Simulation summary

Q: What does r2SCAN give for HfTaC2 in R-3m?
A: The bulk modulus is 294 GPa.

Task: estimate the r2SCAN result for chalcopyrite ZnSnAs2.
Answer: bulk modulus 62 GPa

Task: estimate the r2SCAN result for TiVGaN in P63mc.
Answer: total magnetic moment per atom 0.00 μ_B/atom

Task: estimate the r2SCANh result for Li2MnH4 in Cmmm.
Answer: volume 9.8 Å3/atom

Q: What does r2SCAN give for the (105) Mn2Rh surface in I4/mmm?
A: The surface energy σ is 1.97 J/m².

Task: estimate the HSE06 result for MnTeO3 in Pnma.
Answer: formation enthalpy -1.37 eV/atom

Task: estimate the r2SCAN result for Ni4Pd in I4/mmm.
Answer: formation enthalpy 0.04 eV/atom

Q: What does r2SCAN give for HfFe3Co8Ga4 in R-3m?
A: The bulk modulus is 193 GPa.

Task: estimate the r2SCAN result for the (010) surface of VMnGa5 in Cmmm.
Answer: E_vac − E_F 4.57 eV

Q: What does PBEsol give for Ti3Tc2Sn in P-3m1?
A: The density is 8.11 g/cm^3, the energy relative to the most stable decomposition products is -3 meV per atom and the electronic DOS g(E_F) is 0.27 per eV per atom.

Q: What does r2SCAN give for TaNb5C6 in C2/m?
A: The G-modulus is 217 GPa and the Young's modulus is 530 GPa.

Task: estimate the r2SCAN result for Ti3Tc2Al in Fd-3m.
Answer: total magnetic moment per atom 0.00 μ_B/atom

Q: What does HSE06 give for MgMnTi2O6 in R3?
A: The HSE06 Young's modulus is 214 GPa, the modulus of rigidity from HSE06 is 82 GPa and the K is 178.4 GPa.

Task: estimate the r2SCAN result for double perovskite Ba2CaMoO6.
Answer: formation enthalpy -2.96 eV/atom

Q: What does HSE06 give for Y2CrSbO7 in Imma?
A: The computed minimum direct band gap is 4.06 eV, the density is 5.86 g/cm^3 and the energy relative to the most stable decomposition products is -11 meV per atom.

Task: estimate the r2SCAN result for HfTiO4 in P-421m.
Answer: total magnetic moment per atom 0.00 μ_B/atom